{"compound": "Zr2SSe3", "system": "P substituting for Se (site 3 of 3) in a sheet, 1 in 18", "method": "HSE06", "remark": "doubtful: the k-mesh, or the interpolation on it, may be too coarse", "E_vac − EF [eV]": 6.2}
{"compound": "LaNiAl4Ge2(10-10)", "space_group": "R-3m, No. 166", "system": "4.7 Å thin film", "method": "HSE06", "E_vac − EF [eV]": 4.3}
{"compound": "TiTaMoCo(110)", "space_group": "F-43m, No. 216", "system": "8.7 Å thin film", "method": "PBEsol", "E_vac − EF [eV]": 4.6}
{"compound": "TaW2Mo4", "space_group": "I4mm", "system": "(110) surface, 4.5 Å film", "method": "r2SCAN", "E_vac − EF [eV]": 4.5}